| compound | space group | case | method | remark | result |
|---|---|---|---|---|---|
| unsupported 8-cation-layer ZrO2 (100) slab cleaved from the tetragonal P42/nmc phase | - | 3 adsorbed HF per face per 37 Å² surface unit cell, indices based on a 3.6 × 3.6 × 5.2 Å unit cell | LDA on r2SCAN+rVV10 geometries | not checked against measurements; it may have no barrier to the lower form; sensitive to the arrangement of H; only metastable | size of the vacuum-level shift from one face to the other 0.25 eV |
| hydroxylated monoclinic HfO2(-111), with 2.3 terminal OH and 2.3 bridging OH per nm² | - | reaction O-H* + Mo(NtBu)2(NMe2)2 → O-Mo(NtBu)2(NMe2)* + HNMe2 (first ligand exchange), 1.31 nm² cell | rev-vdW-DF2//r2SCAN+rVV10 | r2SCAN+rVV10 missed its lab check on barriers; no saddle was found; the barrier from the intact adsorbed state is unknown | energetic span of the reaction path, desorption included (largest rise from any state to a later one) 0.77 eV |
| interstitial F in amorphous In-Ga-Zn oxide (In:Ga:Zn = 2:1:2) | - | at a site where it rests at charge -1 as a fluoride ion, with F bonded to Zn at 2.07 Å, In at 2.12 Å, In at 2.48 Å, Fermi level at the conduction band minimum, against ½F2 | hybrid DFT (HSE06) | a learned potential made the glass; not checked against measurements; one site in one model | formation energy at charge -1 -2.97 eV |
| zinc blende GaP | F-43m | tungsten atom occupying a gallium lattice site (W_Ga) | r2SCAN with HSE06 band edges | spin-orbit coupling matters here, and is left out; less sure for a partly filled d or f shell | ε(+1/0) − Ev 1.03 eV; Ec − ε(+1/0) 1.23 eV; ε(0/−1) − Ev 1.46 eV; Ec − ε(0/−1) 0.80 eV |
| α-cristobalite SiO2(101) surface with 4.9 single silanol groups per nm² | - | Hf atom (in C9H21HfO3; bonded to 3 O, and to 2 O of the surface) of the adsorbed product of the step O-H* + Hf(OiPr)4 → O-Hf(OiPr)3* + iPrOH, 0.61 nm⁻² coverage | r2SCAN ΔSCF on r2SCAN+rVV10 geometries | not checked against measurements; the product may have lower forms; less sure for a transition metal in a compound | core-level Hf 4f7/2 binding-energy shift (relative to Hf bonded to 4 O in gaseous Hf(OiPr)4) 0.72 eV; initial-state part of the Hf 4f7/2 shift (relative to Hf bonded to 4 O in gaseous Hf(OiPr)4) 1.28 eV; final-state (screening) part of the Hf 4f7/2 shift (relative to Hf bonded to 4 O in gaseous Hf(OiPr)4) -0.56 eV |
| bond scission in SiH4* giving SiH3* + H* on Si-terminated tetragonal MoSi2(112) after adsorption of an additional 16.9 Si atoms nm⁻² | - | in-plane cell area 1.24 nm² | harmonic transition-state theory on optB88-vdW//rev-vdW-DF2 | the same calculation in rev-vdW-DF2 missed its lab check on clean surfaces' barriers; the surface itself rearranges; the layer rearranges into a lower form than its reference; the layer has a lower arrangement that the search missed; counts from the reactant's rearranged layer | log10 kf(200 °C) in s⁻¹ 8.0; log10 kf(300 °C) in s⁻¹ 8.6; log10 kf(400 °C) in s⁻¹ 9.0; log10 of the site-normalized backward rate constant in s⁻¹ at unit coverages, 300 °C -1.7 |
| bare Ru(0001) | - | (cyclopentadienyl)tris(dimethylamido)hafnium adsorbed on a full inhibitor layer of bis(dimethylamino)dimethylsilane (bound by SiMe2(NMe2)2 → SiC6H17N2* + ½ H2; 1.9 per nm²), less one molecule per cell,, 1.57 nm² cell | transition-state theory on optB88-vdW//r2SCAN+rVV10 | not checked against measurements; with estimated vibrations | activation energy for molecular desorption from the Arrhenius equation at 250 °C 1.66 eV; log10 of the molecular desorption rate constant in s⁻¹ at 150 °C 4.0; log10 of the molecular desorption rate constant in s⁻¹ at 250 °C 7.8; log10 of the molecular desorption rate constant in s⁻¹ at 350 °C 10.4 |
| gas-phase dissociative ionization e⁻ + MoCp(OH)2 → MoCp(OH)⁺ + OH + 2 e⁻ | - | - | ωB97M-V//ωB97X-D3(BJ) | not checked against measurements; a ground state's spin is unsure | Eth (thermochemical, 0 K) 9.95 eV |
| reaction Ir(EtCp)(chd)* + O* → Ir(EtCp)* + cyclo[CH(O)CHCH2CH2CHCH]* on Ir(111) | - | chd: 1,3-cyclohexadiene | harmonic transition-state theory on r2SCAN+rVV10//rev-vdW-DF2 | the same calculation in rev-vdW-DF2 missed its lab check on barriers; the path may rise further; only an estimate, as no saddle converged | log10 k_fwd (s⁻¹ per site, unit coverages) at 200 °C 1.0; log10 k_fwd (s⁻¹ per site, unit coverages) at 300 °C 3.2; log10 k_fwd (s⁻¹ per site, unit coverages) at 400 °C 4.8; log10 of the site-normalized backward rate constant in s⁻¹ at unit coverages, 300 °C -20.6 |
| HfZrO4 | Pc | Pd migration by the interstitial mechanism, an ordered alloy, path: the lowest for long-range travel along one line, charge +2 | DFT-PBEsol | not checked against measurements | migration energy ΔEm 1.99 eV |
| substitutional Br at the Sc site 2.6 Å below the Al/Sc-terminated Al3Sc(111) surface | - | Br displaced from the lattice site after relaxation | rev-vdW-DF2 | - | h_Br above the clean-surface top atomic plane -1.49 Å; Br offset from the lattice site 1.19 Å; Br–Al nearest-neighbour distance 2.67 Å; AIM atomic charge q_Br -0.96 e; max. host atom displacement 0.84 Å |
| CF3COOH on (1×1)-H/Co(0001), H at fcc sites | - | undissociated, 1.19 molecules/nm² | rev-vdW-DF2 | not checked against measurements; at best metastable, as a reacted form is lower in r2SCAN+rVV10 | adsorption energy, negative when adsorption is favourable -0.31 eV |